[r2SCAN] YHf2Ru3 in P4/mmm: ω_p = 5.14 eV, √⟨v_F²⟩ = 7.85 ×10⁵ m/s, product of resistivity and mean free path = 15.1 ×10⁻¹⁶ Ω m², ħω_p,min = 4.97 eV, highest plasma frequency ω_p in any direction = 5.22 eV, ρ_0λ along the best axis = 14.9 ×10⁻¹⁶ Ω m²
[r2SCAN+rVV10] TlCr2Se4 in P2/m: worst-axis resistivity scaling figure of merit ρ_0 × λ = 113 ×10⁻¹⁶ Ω m², transport spin polarization P_t = 36 %
[r2SCAN] InGa6Sn2 in C2/m: principal EFG component V_zz at the In site = -12.1 ×10²¹ V/m², In quadrupolar asymmetry parameter η_Q = 0.47, modulus of the indium nuclear quadrupole coupling e²Qq/h = 226 MHz, highest ν_NQR(In) = 37.0 MHz, principal EFG component V_zz at the Sn site = 12.9 ×10²¹ V/m², Sn quadrupolar asymmetry parameter η_Q = 0.49
[r2SCAN+rVV10] C16H14S2 in P-1: carbon 2p occupation number per atom = 3.0, mean energy of the filled carbon 2p states measured from the valence band edge = -4.81 eV, hydrogen 1s occupation number per atom = 0.7, mean energy of the filled hydrogen 1s states measured from the valence band edge = -6.54 eV, sulfur 3p occupation number per atom = 4.1, mean energy of the filled sulfur 3p states measured from the valence band edge = -3.05 eV
[r2SCAN+rVV10] La2YSe4 in Cmcm: bare conduction-electron plasma energy E_p = 2.09 eV, minimum unscreened plasma energy over polarizations = 1.04 eV, lowest plasmon energy ħω_pl = 1.21 eV, transparency window width above the plasmon energy = 0.10 eV, solar absorptance at zero transmittance = 75 %, visible light transmittance of a 10 nm film = 78 %
[r2SCAN+U] Nb3Mo(PO4)6 in R3: electron effective mass m_n* (density of states) = 8.0 m0, effective conduction band density of states (300 K) = 5.7e+20 per cm³, separation between the lowest conduction band and the next one of the same spin = 0.00 eV, exchange splitting between the conduction band minima of the two spin channels = 0.02 eV, DOS effective mass m*_DOS (holes) = 19 m0, 300 K effective density of valence-band states N_V = 2e+21 per cm³
[r2SCAN+rVV10] Y4SbPTe2 in P2/m: NN Y–P separation = 2.82 Å, NN Y–Sb separation = 2.99 Å, NN Y–Te separation = 3.07 Å
[r2SCAN+rVV10] Cu2Sb2Se5 in C2/m: real part of the relative permittivity at 633 nm = 12, Im(ε) at 633 nm = 8.3
[r2SCAN+rVV10] NbWSe4 in P-6m2: D(E_F) = 0.13 per eV per atom
[r2SCAN] Co2Si in Pnma: D(E_F) = 0.47 per eV per atom
[r2SCAN] YAg6In6 in Immm: interband imaginary permittivity ε″ at 0.5 eV = 63, interband imaginary permittivity ε″ at 0.75 eV = 52, interband imaginary permittivity ε″ at 1 eV = 41, interband imaginary permittivity ε″ at 1.25 eV = 39, interband imaginary permittivity ε″ at 1.5 eV = 35, interband imaginary permittivity ε″ at 2 eV = 28
[r2SCAN] Ag2AuAlF6 in C2/m: elastic constant C11 = 154 GPa, elastic constant C12 = 33.5 GPa, elastic constant C13 = 60.5 GPa, elastic constant C22 = 66.1 GPa, elastic constant C23 = 46.3 GPa, elastic constant C33 = 87.9 GPa
[r2SCAN+rVV10] BaSb2F12 in P-1: principal EFG component V_zz at the Ba site = -3.70 ×10²¹ V/m², Ba quadrupolar asymmetry parameter η_Q = 0.79, modulus of the barium nuclear quadrupole coupling e²Qq/h = 21.1 MHz, highest ν_NQR(Ba) = 11.6 MHz, principal EFG component V_zz at the Sb site = 2.92 ×10²¹ V/m², Sb quadrupolar asymmetry parameter η_Q = 0.86
[r2SCAN+rVV10] C13H6F4I2N2S in P-1: calculated E_g = 2.54 eV
[r2SCAN] La2Cu4GaSn3 in P-4m2: tin 5p occupation number per atom = 3.1, centroid of the occupied Sn 5p PDOS (E_F = 0) = -2.73 eV
[r2SCAN] Cs2AgLuF6 in Fm-3m: average Bader charge of Cs = 0.92 e, average Bader charge of Ag = 0.79 e, average Bader charge of Lu = 2.32 e, average Bader charge of F = -0.82 e